First-principles data

## Si(100)-(2×1), with one OH and one H on each dimer, and every OH on the same side of the row, band of the bend of OH bonded to Hf and Si (one mode per cell) at the reacting site before the step O-H* + O-HfCl3* → (O)2HfCl2* + HCl (earlier: HfCl4 binds at O-H and loses Cl as HCl), 1.2 nm² cell
PBEsol results
remark: not checked against measurements; rough, from few k-points
per-cell infrared absorption intensity summed over x and y in the surface plane: 110 km/mol

## baddeleyite-type hafnium oxide, Ti_Hf-N_i associate, spin-polarized, total moment 0 μB at charge state -1 and 1 μB at charge state -2, not the lowest-energy structure but a metastable one at charge state -2
r2SCAN results
remark: one charge is never the lowest (negative U); one vibration describes it poorly; such barriers missed their lab check, and real ones can be far lower
Eb,n (classical, CC diagram, q = -1 before capture): 0.00 eV
Marcus electron-capture barrier, q = -1: 0.00 eV

## gaseous Cr(CO)4(N2)⁻, anion of: tetracarbonyl(dinitrogen)chromium
ωB97M-V//ωB97X-D3(BJ) results
spin multiplicity of the ground state: 2

## hydroxylated α-Al2O3(0001) (15.3 bridging OH nm⁻²), reaction O-H* + (O)2Zr(C5H5)(NMe2)* → (O)3Zr(C5H5)* + HNMe2 (later ligand exchange; following O-H* + ZrCp(NMe2)3 → O-Zr(C5H5)(NMe2)2* + HNMe2 and then O-H* + O-Zr(C5H5)(NMe2)2* → (O)2Zr(C5H5)(NMe2)* + HNMe2; the grafted Zr is bonded to three O of the surface), 1.37 nm² surface cell
transition-state theory on r2SCAN+rVV10 results
remark: this method missed its lab check on barriers; a higher saddle may lie on the way; the products lie above the transition state; the proton has already passed before the step; the saddle may be that of another motion; the starting fragment isn't quite the equation's
common logarithm of the barrier-crossing rate coefficient in s⁻¹ at 100 °C: 3.3
common logarithm of the barrier-crossing rate coefficient in s⁻¹ at 200 °C: 5.6
common logarithm of the barrier-crossing rate coefficient in s⁻¹ at 300 °C: 7.1
common logarithm of the barrier-crossing rate coefficient in s⁻¹ at 400 °C: 8.1

## Al(CH3)2Cl* → Al(CH3)Cl* + CH3* on Al/Ni-terminated NiAl(110) with 22.4 Ni/nm² preadsorbed, 0.94 nm² surface supercell
harmonic transition-state theory on optB88-vdW//rev-vdW-DF2 results
remark: the same calculation in rev-vdW-DF2 missed its lab check on clean surfaces' barriers; the surface itself rearranges; may be too fast, as any rise to the separated fragments isn't counted
common logarithm of the reaction probability per molecule striking the surface from the gas at 300 °C: 0.0

## W on Si's site near the interface of SiO2 on Si(001) (model 3), z = 1.4 Å into a-SiO2 (z = 0 at interface 2), bonding neighbors: 4 O
HISS results
remark: one site in one model; one charge is only metastable; not converged with the cell's size; the same calculation in HSE06 missed its lab check
defect level (+2/+1) above EV of silicon: -0.82 eV

## HfZrO4 in Pc, Al on Hf's site next to Al on Zr's site, polar orthorhombic phase, Hf and Zr in alternate (001) planes, charge -1, spin 1/2, about C1 symmetry, nucleus: Al with 6 O at 1.90 to 2.16 Å, part of the defect, 4.28 Å from the atom with the most spin
PBEsol on HSE06 geometries results
remark: this charge is never the stable one
²⁷Al quadrupolar coupling constant: 3.27 MHz
Voronoi atomic spin population ρ: 0.000 electrons

## Mo at the Σ9 (114)[1-10] symmetric tilt grain boundary in bcc W, substituting for W, 2.35 solute atoms per nm²
r2SCAN + Landauer transport results
remark: this method missed its lab check on pure metals' clean boundaries; may not be converged
solute-induced increase in specific grain boundary resistance: 0 fΩ m²
areal resistance: 1.33 fΩ m²
R̄: 53.6 %
Landauer conductance per unit area: 0.4036 ×10¹⁵ S/m²

## amorphous phase of In-Ga-Zn-O with 5:1:6 cation stoichiometry, O atom (bonded to 1 In, 1 Ga and 2 Zn; 2.51 Å from the defect) at interstitial H (charge -1; as H on metal; nearest metals In at 1.8 Å, Ga at 2.2 Å, Zn at 2.6 Å, Zn at 2.7 Å and Ga at 2.9 Å)
r2SCAN results
remark: not checked against measurements; a learned potential made the glass; usually not the lowest form at this charge; without the cell's charged background, about 0.2 eV higher per unit of positive charge; with the core hole its sign may differ
initial-state ΔBE(O 1s) vs. the O mean in the defect-free film: 0.02 eV
defect-induced initial-state shift in the O 1s binding energy of the same atom: -0.11 eV

## Ni diffusion along the fcc Al Σ3[1-10](112) STGB
r2SCAN results
remark: this method missed its lab check
Ni–V pair migration energy along [1-10] (Al sites): 1.09 eV
Ni–V pair migration energy along [11-1] (Al sites): 1.34 eV
activation energy for migration of the Ni interstitial or interstitialcy along [1-10]: 0.94 eV

## F on O's site in amorphous Ga-Zn oxide (Ga:Zn = 1:1), at an O site originally bonded to Ga at 1.84 Å, Ga at 1.86 Å, Zn at 1.94 Å
r2SCAN results
remark: a learned potential made the glass; not checked against measurements; one site in one model
Fermi level, counted upwards from the conduction band minimum, at which the ion takes two electrons and parts into a neutral O vacancy and a distant ion (charge +1): 0.34 eV

## first transition state in the aqueous cleavage of the Si-O bond of SiF3-OTi(OH)3 (a cluster model of a silicate of Ti) by HF with H3O⁺, 3 further explicit waters, etchant at 1 mol/L, its parts already together, associative path; at this point: Si-F forms and 2 H transfers
B3LYP-D4/C-PCM results
r(Si–O_leaving): 1.596 angstrom
magnitude of the imaginary frequency ν‡: 279 cm^-1
incipient Si–F bond length: 2.217 angstrom
entering group–reaction centre–leaving group angle: 84 deg

## monoclinic gallium oxide, Ge_Ga-N_O associate, minimum-energy configuration at every charge state
HSE06 results
remark: the pair may not be bound; not checked against measurements
relaxation volume in charge state +2 with the Fermi level at the valence band maximum: 1.6 Å3
relaxation volume in charge state +2 with the Fermi level at the conduction band minimum: 16.5 Å3
dE_f/dε_∥ ((001) biaxial strain, tension positive, charge state +2, EF = E_VBM): -153 meV/%
strain derivative of the defect formation energy under uniaxial tension along [100], charge state +2, Fermi level at the VBM: -86 meV/%

## w-aluminum nitride, Sc_Al-V_N associate, minimum-energy configuration at every charge state
DD-r2SCAN results
remark: not checked against measurements
defect relaxation volume for q = 0: 4.8 Å3
dE_f/dε for biaxial strain in the (001) plane, tension positive, q = 0: -183 meV/%
lowest slope of formation energy vs. tensile strain among defect orientations, uniaxial stress along [100], charge 0: -105 meV/%
highest slope of formation energy vs. tensile strain among defect orientations, uniaxial stress along [100], charge 0: -45 meV/%

## clean (-111) face of ZrO2 in the monoclinic phase, surface O atom (bonded to 2 Zr, and to Si of the adsorbate; 0.1 Å above the adsorbate-free surface's top heavy atom) beside reacted SiBr4 (split into Br3Si (on O and Zr) and Br (on Zr)), adsorbed at an areal density of 0.75/nm²
PBEsol ΔSCF on r2SCAN+rVV10 geometries results
remark: its lab check passed, but had no case like this; other products may be lower
EB(O 1s) (adsorbate-free surface E_vac = 0, calibrated to one experimental line): 536.73 eV
O 1s core-level shift with respect to the substrate line: 1.40 eV

## clean Ge(100)-p(2×2) surface with asymmetric dimers, adsorbed atomic O, adsorbed at an areal density of 0.78/nm²
r2SCAN on r2SCAN+rVV10 geometries results
remark: a bond of the surface opens
ΔVL on adsorption with respect to the adsorbate-free substrate: 0.06 eV